DFT results

Q: What does DFT (LDA) give for ZrTiAl6 (P4/nmm) (2 + 2 superlattice)?
A: The ΔE_f is -0.49 eV atom⁻¹.

Q: What does vdW-DF-cx give for CaLaSe2 (P4/mmm) (remark: doubtful: it includes the strain energy of another functional's geometry)?
A: The ΔE_f is -2.10 eV atom⁻¹.

Q: What does PET-OMat-S (machine-learned potential) give for Pd4CoNi (P4/nmm)?
A: The ΔE_f is 0.00 eV atom⁻¹.

Q: What does DFT-PBEsol give for Mg3Cd3Se2Te4 (Cm)?
A: The ΔE_f is -0.70 eV atom⁻¹.

Task: estimate the MACE-MPA-0 (machine-learned potential) result for ordered Sc0.5Al0.25Ga0.25N (Pm) (superlattice, 1/1 stacking).
Answer: ΔE_f -1.29 eV atom⁻¹

Task: estimate the DFT-r2SCAN result for ordered Nb3Te0.5S0.5 (Pm-3) (superlattice, 1/1 stacking).
Answer: ΔE_f -0.20 eV atom⁻¹

Q: What does SevenNet-l3i5 (machine-learned potential) give for TiPtPdAu (I-4m2)?
A: The ΔE_f is -0.66 eV atom⁻¹.

Task: estimate the DFT-PBEsol result for ordered Mo0.5W0.5Al5 (P312) (superlattice, 1/1 stacking).
Answer: ΔE_f -0.20 eV atom⁻¹